Sc2Sb4Te9, free-standing 2D crystal by HSEsol -> theoretical smallest valence-to-conduction band gap at the same k-point 1.275 eV
TiFe (Pm-3m) by PET-OMat-S (machine-learned potential) (remark: without LO-TO splitting) -> highest optical phonon frequency at Γ 235 1/cm
Cs2HfCl3I3 (R3m, No. 160) by PBEsol -> hole effective mass (harmonic mean over directions) 0.683 mₑ
perovskite-type LaRh3B, ε_[001] = +2.25%, uniaxial by WC -> mean density of states in a window of roughly ±0.2 eV centred on EF 0.749 states/eV per atom, strain energy 5.798 meV per atom, axial stress under uniaxial loading (tensile positive) 5.137 GPa